PET-OMat-S (machine-learned potential) predicts that ordered Sc0.25In0.5Al0.25N (R-3m) (+3.6% biaxial strain in (0001), no Poisson relaxation) has a strain energy per atom of 39.23 meV per atom and an average in-plane normal stress (+ tensile, − compressive) of 14.14 GPa. DFT (r2SCAN) predicts that BaMgZrSe4 (P4/nbm) (under biaxial strain of +2.4% in the (001) plane) has a strain energy per atom of 5.747 meV per atom and an average in-plane normal stress (+ tensile, − compressive) of 1.126 GPa. EAM (force field) predicts that NiAu3 (P4/mmm) (under biaxial strain of -1.5% in the (001) plane) has a strain energy per atom of 1.875 meV per atom and an average in-plane normal stress (+ tensile, − compressive) of -1.376 GPa. PET-OMAD-S+D3(BJ) (machine-learned potential) predicts that BeHgZn2S4 (R3m) (+1.5% uniaxial strain parallel to [1-100]) has a strain energy per atom of 0.962 meV per atom and a stress along the uniaxial loading direction (positive for tension) of 1.116 GPa. SevenNet-0 (machine-learned potential) predicts that WInO4 (P21/c) (-1.2% uniaxial strain along [100]) has a strain energy per atom of 0.448 meV per atom and a stress along the uniaxial loading direction (positive for tension) of -0.677 GPa. DFT (r2SCAN) predicts that thortveitite-type In2Ge2O7 (under biaxial strain of +1.5% in the (001) plane) has a strain energy per atom of 3.456 meV per atom and an average in-plane normal stress (+ tensile, − compressive) of 2.815 GPa. DFT (r2SCAN) predicts that TaPtAl (F-43m) (-3.6% uniaxial strain along [110]) has a strain energy per atom of 17.52 meV per atom and a stress along the uniaxial loading direction (positive for tension) of -8.219 GPa. PET-OMat-S (machine-learned potential) gives CaLa2Zn (P4/mmm) (under biaxial strain of -0.8% in the (100) plane) a strain energy per atom of 0.559 meV per atom and an average in-plane normal stress (+ tensile, − compressive) of -0.336 GPa. DFT (PBEsol) predicts that SrInClBr2 (P21/m) (+2.4% biaxial strain in (001), no Poisson relaxation) has a strain energy per atom of 3.904 meV per atom and an average in-plane normal stress (+ tensile, − compressive) of 0.763 GPa. DFT-LDA predicts that MgHg5Se4Te2 (P3m1) (+2% biaxial strain in (0001), no Poisson relaxation) has a strain energy per atom of 8.040 meV per atom and an average in-plane normal stress (+ tensile, − compressive) of 2.147 GPa. DFT (PBEsol) gives ordered Mg0.5Cd0.5Se (R3m) (-1.2% uniaxial strain parallel to [0001]) a strain energy per atom of 0.705 meV per atom and a stress along the uniaxial loading direction (positive for tension) of -0.661 GPa. PET-OMAD-S (machine-learned potential) gives Ruddlesden-Popper Ba2SnO4 (+1% uniaxial strain parallel to [001]) a strain energy per atom of 0.731 meV per atom and a stress along the uniaxial loading direction (positive for tension) of 1.450 GPa. PET-OMAD-S+D3(BJ) (machine-learned potential) predicts that ordered Ga0.5Al0.5As0.75Sb0.25 (C2) (-3% biaxial strain in (001), no Poisson relaxation) has a strain energy per atom of 21.79 meV per atom and an average in-plane normal stress (+ tensile, − compressive) of -5.279 GPa. DFT (r2SCAN) gives YScIn2N4 (R3m) (-3% uniaxial strain along [0001], other dimensions held) a strain energy per atom of 13.81 meV per atom and a stress along the uniaxial loading direction (positive for tension) of -11.17 GPa. DFT-LDA gives ordered Ga0.2In0.8P0.4As0.6 (Imm2) (under biaxial strain of +2% in the (001) plane) a strain energy per atom of 5.434 meV per atom and an average in-plane normal stress (+ tensile, − compressive) of 1.664 GPa. GFN1-xTB (tight binding) predicts that rocksalt GaN (-1% uniaxial strain parallel to [001]) has a strain energy per atom of 0.612 meV per atom and a stress along the uniaxial loading direction (positive for tension) of -1.869 GPa. GFN1-xTB (tight binding) gives InAl2P3 (Imm2) (-1.2% biaxial strain in the (001) plane) a strain energy per atom of 1.984 meV per atom and an average in-plane normal stress (+ tensile, − compressive) of -1.167 GPa. PET-OMAD-S (machine-learned potential) gives Ga2AlN3 (Imm2) (+2% biaxial strain in the (001) plane, other dimensions held) a strain energy per atom of 10.90 meV per atom and an average in-plane normal stress (+ tensile, − compressive) of 7.555 GPa. GFN1-xTB (tight binding) gives ordered Si0.5Ge0.125Sn0.375 (Pmm2) (under biaxial strain of +1.6% in the (010) plane) a strain energy per atom of 5.365 meV per atom and an average in-plane normal stress (+ tensile, − compressive) of 1.983 GPa. DFT (PBEsol) gives Sr2AsI (R-3m) (under uniaxial strain of +3% in the [1-100] direction, other dimensions fixed) a strain energy per atom of 5.503 meV per atom and a stress along the uniaxial loading direction (positive for tension) of 1.660 GPa. MACE-MPA-0 (machine-learned potential) predicts that Zr2CuAs4 (P-4m2) (under biaxial strain of +1.5% in the (001) plane) has a strain energy per atom of 4.109 meV per atom and an average in-plane normal stress (+ tensile, − compressive) of 2.270 GPa. DFT (r2SCAN) gives Zn2GaAl3O8 (R-3m) (-1.2% biaxial strain in the (0001) plane) a strain energy per atom of 3.831 meV per atom and an average in-plane normal stress (+ tensile, − compressive) of -5.386 GPa. PET-OMat-S (machine-learned potential) gives Ge4Si3C (Pm) (under biaxial strain of -3.6% in the (100) plane) a strain energy per atom of 28.52 meV per atom and an average in-plane normal stress (+ tensile, − compressive) of -6.930 GPa. r2SCAN+D3(BJ)-ATM predicts that ordered Mg0.25Hg0.75Se0.25Te0.75 (R3m) (under biaxial strain of +1.6% in the (0001) plane) has a strain energy per atom of 3.885 meV per atom and an average in-plane normal stress (+ tensile, − compressive) of 1.161 GPa. r2SCAN+D3(BJ) gives ordered Hf0.8Ti0.2S1.2Se0.8 (P3m1) (+0.5% uniaxial strain parallel to [1-100]) a strain energy per atom of 0.237 meV per atom and a stress along the uniaxial loading direction (positive for tension) of 0.654 GPa. Stillinger-Weber (force field) gives HgZn2SeTe2 (Imm2) (+1% uniaxial strain parallel to [010]) a strain energy per atom of 0.491 meV per atom and a stress along the uniaxial loading direction (positive for tension) of 0.568 GPa. rev-vdW-DF2 gives cubic KTaO3 (+2% uniaxial strain parallel to [111]) a strain energy per atom of 4.488 meV per atom and a stress along the uniaxial loading direction (positive for tension) of 5.298 GPa. PBEsol+D3(BJ) gives MgTe (R3m) (under biaxial strain of -1% in the (0001) plane) a strain energy per atom of 1.238 meV per atom and an average in-plane normal stress (+ tensile, − compressive) of -0.615 GPa. DFT (r2SCAN) gives ScInGa2N4 (R-3m) (+2.4% biaxial strain in the (0001) plane) a strain energy per atom of 18.09 meV per atom and an average in-plane normal stress (+ tensile, − compressive) of 10.99 GPa. DFT (r2SCAN) gives ordered ZnGe0.5Si0.5N2 (I-42m) (under uniaxial strain of -3% in the [001] direction, other dimensions fixed) a strain energy per atom of 9.871 meV per atom and a stress along the uniaxial loading direction (positive for tension) of -9.599 GPa. rigid-ion Morse (force field) predicts that ordered Mg0.5Zn0.5O (P4/nmm) (under biaxial strain of -2% in the (001) plane) has a strain energy per atom of 8.584 meV per atom and an average in-plane normal stress (+ tensile, − compressive) of -7.809 GPa. vdW-DF2 gives Pb2SnSSe2 (P-3m1) (under biaxial strain of -1% in the (10-10) plane) a strain energy per atom of 1.587 meV per atom and an average in-plane normal stress (+ tensile, − compressive) of -0.827 GPa.